Compound, Symmetry, Case, Theory, Cell volume per atom [Å^3/atom]
SnMoS4, P-6m2, -, rev-vdW-DF2, 20
NbSSe, P-6m2, uniaxial strain ε = +1.5% along [0001], GFN1-xTB (tight binding), 16